Calculated properties

According to optB88-vdW//r2SCAN+rVV10, the reaction Si(nPr)(OMe)3 → C6H15O3Si* + H* (by C-H scission, with the H going to the surface's N; Si(nPr)(OMe)3 = trimethoxy(propyl)silane) on bare cubic TaN(100), distorted (1.54 nm² cell) (remark: r2SCAN+rVV10 missed its lab check on barriers; a structure isn't fully relaxed; its electronic state is in doubt; the ideal slab's distortion is peculiar to this cell) has an activation energy from the adsorbed state of 1.70 eV and a transition-state level, with the zero of energy at the separated reactants of -1.33 eV.

At the ωB97M-V//r2SCAN+rVV10 level, the reaction C5H13O3Si* + H* → C5H14O3Si at a full inhibitor layer of trimethoxy(propyl)silane (bound by Si(nPr)(OMe)3 + H* → SiC5H13O2* + CH4O; 2.0 per nm²) on model native oxide of W: a-WO3, 4.1 OH nm⁻² (1.46 nm² supercell) (remark: r2SCAN+rVV10 missed its lab check on layers' densities and losses; one patch of a glass that a learned potential made; the reference surface relaxed to a lower form) shows an activation energy (E_act) of 2.14 eV and a reaction energy excluding product desorption of 0.78 eV.

At the r2SCAN+rVV10 level, the reaction Ge-H* + MoCl5 → Ge-MoCl4* + HCl on Si0.5Ge0.5(100)-(2×1), with one H on each dimer atom (1.22 nm² cell) (remark: this method missed its lab check on barriers; one random arrangement of the alloy) shows an activation energy from the adsorbed state of 0.56 eV and a transition-state level, with the zero of energy at the separated reactants of -0.27 eV.

According to rev-vdW-DF2//r2SCAN+rVV10, the reaction MoCl5 → MoCl4* + Cl* at a full inhibitor layer of phenylphosphonic acid (bound by PhPO3H2 → PC6H6O3* + ½ H2; 2.0 per nm²) on clean W(110) (1.48 nm² supercell) (remark: not checked against measurements; from a constrained structure, not a true saddle; the adsorbed precursor is ionized, so this holds only at about one per cell) has an activation energy from the adsorbed state of 2.63 eV.

According to RPBE//r2SCAN+rVV10, the reaction Hf(NMe2)4 → Hf(NMe2)3* + NMe2* (Hf(NMe2)4 = tetrakis(dimethylamido)hafnium) on bare tetragonal W2N(001), of the β-Mo2N type (1.46 nm² cell) (remark: r2SCAN+rVV10 missed its lab check on barriers; its electronic state is in doubt; the saddle may be that of another motion; the slab has a lower form) has an activation energy from the adsorbed state of 0.52 eV and a transition-state level, with the zero of energy at the separated reactants of -0.06 eV.

At the HSE06-D3(BJ)//r2SCAN+rVV10 level, the reaction N-H* + Ru(EtCp)2 → N-Ru(EtCp)* + EtCpH (Ru(EtCp)2 = bis(ethylcyclopentadienyl)ruthenium) on β-Si3N4(0001) functionalized with Si-H (6.0 nm⁻²) and NH (6.0 nm⁻²) (1.50 nm² supercell) (remark: r2SCAN+rVV10 missed its lab check on barriers) shows an activation energy from the adsorbed state of 3.26 eV and a transition-state level, with the zero of energy at the separated reactants of 2.33 eV.

At the optB88-vdW//r2SCAN+rVV10 level, the reaction O-H* + Ru(EtCp)(dmpd) → O-Ru(dmpd)* + EtCpH (Ru(EtCp)(dmpd) = (2,4-dimethylpentadienyl)(ethylcyclopentadienyl)ruthenium) on m-ZrO2(-111) hydroxylated with 4.5 bridging OH nm⁻² (1.33 nm² supercell) (remark: r2SCAN+rVV10 missed its lab check on barriers; crowded by its periodic images) shows an activation energy from the adsorbed state of 1.58 eV and a transition-state level, with the zero of energy at the separated reactants of 0.47 eV.

According to rev-vdW-DF2//r2SCAN+rVV10, the reaction [C7H5O2]* + MoCl5 → Cl* + [C7H5O2]MoCl4* at a full inhibitor layer of benzoic acid (bound by PhCOOH → C7H5O2* + ½ H2; 5.6 per nm²) on bare TiN(100) (1.78 nm² cell) (remark: not checked against measurements; from a constrained structure, not a true saddle; its electronic state is in doubt; the adsorbed precursor is ionized, so this holds only at about one per cell) has an activation energy from the adsorbed state of 9.68 eV.

At the rev-vdW-DF2//r2SCAN+rVV10 level, the reaction Hf(OtBu)4 → Hf(OtBu)3* + OtBu* (Hf(OtBu)4 = tetrakis(tert-butoxo)hafnium) on a-Al2O3 with 7.2 F/nm² (2.22 nm² supercell) (remark: r2SCAN+rVV10 missed its lab check on barriers; a higher saddle may lie on the way; an unconfirmed saddle; includes a rearrangement of the surface; one patch of a glass that a learned potential made; the slab has a lower form) shows an activation energy from the adsorbed state of 0.30 eV.

At the rev-vdW-DF2//r2SCAN+rVV10 level, the reaction Ru(dmbd)(CO)3 → Ru(dmbd)(CO)2* + CO (Ru(dmbd)(CO)3 = tricarbonyl(2,3-dimethylbutadiene)ruthenium) on amorphous Si2N2O with 1.7 NH2, 3.4 OH and 3.4 NH per nm² (1.18 nm² cell) (remark: r2SCAN+rVV10 missed its lab check on barriers; its edge-sharing tetrahedra may be unusually reactive; one patch of a glass that a learned potential made; the slab has a lower form) shows an activation energy from the adsorbed state of 1.67 eV and a transition-state level, with the zero of energy at the separated reactants of 0.97 eV.

According to r2SCAN+rVV10, the reaction C11H19O2* + H2 → Hthd + H* at a full inhibitor layer of 2,2,6,6-tetramethyl-3,5-heptanedione (enol) (bound by Hthd → C11H19O2* + ½ H2; 1.9 per nm²) on clean Ru(0001) (1.57 nm² supercell) (remark: this method missed its lab check on layers' densities and losses; a barrierless path may exist) has an activation energy from the adsorbed state of 0.54 eV, a transition-state level, with the zero of energy at the separated reactants of -0.11 eV and a largest on-path barrier, referenced to a local minimum along the path of 0.79 eV.

At the RPBE//r2SCAN+rVV10 level, the reaction Mo(CO)6 → MoC5O5* + CO* on clean NiSi(010) facet (space group No. 62 in the Pnma setting, shortest lattice vector b) (1.13 nm² supercell) (remark: r2SCAN+rVV10 missed its lab check on barriers; the slab has a lower form) shows an activation energy from the adsorbed state of 0.11 eV and a transition-state level, with the zero of energy at the separated reactants of 0.89 eV.

At the optB88-vdW//r2SCAN+rVV10 level, the reaction C8H18O3P* + H2O → OctPO3H2 + OH* at a full inhibitor layer of octylphosphonic acid (bound by OctPO3H2 → PC8H18O3* + ½ H2; 5.4 per nm²) on clean Cu(111) (1.48 nm² supercell) (remark: r2SCAN+rVV10 missed its lab check on layers' densities and losses; a higher saddle may lie on the way; an unconfirmed saddle; includes a rearrangement of the surface; other bonds change too) shows an activation energy from the adsorbed state of 0.66 eV.

According to RPBE//r2SCAN+rVV10, the reaction Hf(NMe2)4 → C8H23HfN4* + H* (by C-H scission, on the surface's metal atoms; Hf(NMe2)4 = tetrakis(dimethylamido)hafnium) on bare β-Mo2N(001) (1.44 nm² supercell) (remark: r2SCAN+rVV10 missed its lab check on barriers; its electronic state is in doubt; r2SCAN+rVV10's magnetism here may be an artefact; the slab has a lower form) has an activation energy from the adsorbed state of 0.69 eV and a transition-state level, with the zero of energy at the separated reactants of 0.68 eV.

At the HSE06-D3(BJ)//r2SCAN+rVV10 level, the reaction C4H9S* + H* → BuSH at a full inhibitor layer of butanethiol (bound by BuSH + OH* → C4H9S* + H2O; 5.8 per nm²) on (0001)-oriented hexagonal La2O3 with a hydroxyl-terminated surface carrying 10.0 OH sites per nm² (1.20 nm² supercell) (remark: r2SCAN+rVV10 missed its lab check on layers' densities and losses; the slab has a lower form; the surface has many forms, and lower ones may exist) shows an activation energy (E_act) of 0.93 eV, a reaction energy excluding product desorption of 0.85 eV, an energy of reaction to the separated products of 1.79 eV and a product desorption energy of 0.93 eV.

At the ωB97M-V//r2SCAN+rVV10 level, the reaction C2H3O2* + H2O → AcOH + OH* at a full inhibitor layer of acetic acid (bound by AcOH + OH* → C2H3O2* + H2O; 4.1 per nm²) on amorphous MoO3, OH coverage 4.1 nm⁻² (native MoOx model) (1.46 nm² supercell) (remark: r2SCAN+rVV10 missed its lab check on layers' densities and losses; from a constrained structure, not a true saddle; one patch of a glass that a learned potential made) shows an activation energy from the adsorbed state of 0.61 eV and a transition-state level, with the zero of energy at the separated reactants of 0.18 eV.

According to optB88-vdW//r2SCAN+rVV10, the reaction MoCl3(μ-O)* + H2 → MoHCl2(μ-O)* + HCl on Si(100)-(2×1), with one H on each dimer atom, carrying the product of MoOCl4 → MoOCl3* + Cl* (opening one of the surface's Si-Si bonds) (1.18 nm² supercell) (remark: not checked against measurements; a lower path may exist; the precursor's own reaction is doubtful) has an activation energy from the adsorbed state of 1.05 eV, a transition-state level, with the zero of energy at the separated reactants of 0.97 eV and a largest on-path barrier, referenced to a local minimum along the path of 1.31 eV.

At the optB88-vdW//r2SCAN+rVV10 level, the reaction Ru(cymene)(chd·H)* + H2 → RuH(cymene)(chd·H)* + H* (with that H on an atom that held the fragment) on amorphous HfO2 with 6.7 OH per nm², carrying the product of O-H* + Ru(cymene)(chd) → O-Ru(cymene)(chd·H)* (1.19 nm² cell) (remark: not checked against measurements; a lower path may exist; one patch of a glass that a learned potential made) shows an activation energy from the adsorbed state of 1.64 eV and a transition-state level, with the zero of energy at the separated reactants of 1.49 eV.

At the RPBE//r2SCAN+rVV10 level, the reaction 2 SiC4H11O3* → Si2C4H13O6* + C4H9* at a full inhibitor layer of butyltrihydroxysilane (bound by Si(nBu)(OH)3 → SiC4H11O3* + ½ H2; 5.2 per nm²) on clean Mo(110) (1.54 nm² supercell) (remark: r2SCAN+rVV10 missed its lab check on layers' densities and losses; from a constrained structure, not a true saddle) shows an activation energy (E_act) of 2.13 eV.

According to optB88-vdW//r2SCAN+rVV10, the reaction O-H* + AlHMe2 → O-AlHMe* + CH4 (AlHMe2 = hydridodimethylaluminium) on OH-terminated amorphous SiO2 (4.1 OH nm⁻²) (1.45 nm² supercell) (remark: r2SCAN+rVV10 missed its lab check on barriers; one patch of a glass that a learned potential made; the slab has a lower form) has an activation energy from the adsorbed state of 0.38 eV and a transition-state level, with the zero of energy at the separated reactants of -0.92 eV.

According to RPBE//r2SCAN+rVV10, the reaction Hf(NEtMe)4 → C12H31HfN4* + H* (by C-H scission; Hf(NEtMe)4 = tetrakis(ethylmethylamido)hafnium) on clean Co(0001) (1.47 nm² supercell) (remark: r2SCAN+rVV10 missed its lab check on barriers) has an activation energy from the adsorbed state of 0.58 eV and a transition-state level, with the zero of energy at the separated reactants of 1.89 eV.

According to rev-vdW-DF2//r2SCAN+rVV10, the reaction C2H5O* → C2H5* + O* at a full inhibitor layer of ethanol (bound by EtOH → C2H5O* + H*; 5.1 per nm²) on bare C54 TiSi2(001) surface (1.57 nm² supercell) (remark: r2SCAN+rVV10 missed its lab check on layers' densities and losses; a lower path may exist; other bonds change too; the slab has a lower form) has an activation energy (E_act) of 1.68 eV.

At the HSE06-D3(BJ)//r2SCAN+rVV10 level, the reaction O-H* + Mo(PhEt)2 → O-Mo(PhEt)(PhEt·H)* (Mo(PhEt)2 = bis(ethylbenzene)molybdenum) on wurtzite CoO(0001) with 5.7 bridging OH per nm² (a model of cobalt's native oxide) (1.40 nm² cell) (remark: r2SCAN+rVV10 missed its lab check on barriers; a lower path may exist) shows an activation energy from the adsorbed state of 1.91 eV and a transition-state level, with the zero of energy at the separated reactants of 0.82 eV.

According to RPBE//r2SCAN+rVV10, the reaction SiC5H14N* → SiC4H12N* + CH* + H* at a full inhibitor layer of (dimethylamino)trimethylsilane (bound by SiMe3(NMe2) → SiC5H14N* + ½ H2; 1.9 per nm²) on clean Ir(111) (1.59 nm² supercell) (remark: r2SCAN+rVV10 missed its lab check on layers' densities and losses) has an activation energy (E_act) of 0.58 eV.

At the r2SCAN+rVV10 level, the reaction Mo(CO)6 → Mo(CO)5* + CO* on bare WC(0001) with an outermost W layer (0.88 nm² supercell) (remark: this method missed its lab check on barriers; a lower path may exist) shows an activation energy from the adsorbed state of 4.77 eV and a transition-state level, with the zero of energy at the separated reactants of -0.40 eV.

According to optB88-vdW//r2SCAN+rVV10, the reaction C2H3O2* → CH3* + CO2 at a full inhibitor layer of acetic acid (bound by AcOH → C2H3O2* + ½ H2; 7.2 per nm²) on clean Pt(111) (1.67 nm² supercell) (remark: r2SCAN+rVV10 missed its lab check on layers' densities and losses; a higher saddle may lie on the way) has an activation energy (E_act) of 2.51 eV.

According to r2SCAN+rVV10, the reaction MoOCl4 → MoCl4* + O* on clean Rh(111) (0.99 nm² supercell) (remark: this method missed its lab check on barriers; a lower path may exist; a lower, reacted state exists; r2SCAN+rVV10's magnetism here may be an artefact) has an activation energy from the adsorbed state of 0.86 eV.

At the HSE06-D3(BJ)//r2SCAN+rVV10 level, the reaction [C6H5N]H* + MoCl5 → [C6H5N]MoCl4* + HCl at a full inhibitor layer of aniline (bound by aniline + OH* → C6H6N* + H2O; 4.9 per nm²) on hydroxylated wurtzite ZnO(0001), with 5.6 bridging OH per nm² (1.44 nm² cell) (remark: not checked against measurements; from a constrained structure, not a true saddle; the adsorbed precursor is ionized, so this holds only at about one per cell; the polar slab has an unscreened field) shows an activation energy from the adsorbed state of 4.15 eV.

At the HSE06-D3(BJ)//r2SCAN+rVV10 level, the reaction O-H* + Hf(NEtMe)4 → O-Hf(NEtMe)3* + HNEtMe (Hf(NEtMe)4 = tetrakis(ethylmethylamido)hafnium) on OH-terminated 4H-SiC(0001) (one OH per surface Si atom) (1.80 nm² supercell) (remark: r2SCAN+rVV10 missed its lab check on barriers; on the hexagonally stacked one of this polytype's two terraces) shows an activation energy from the adsorbed state of 0.17 eV and a transition-state level, with the zero of energy at the separated reactants of -0.69 eV.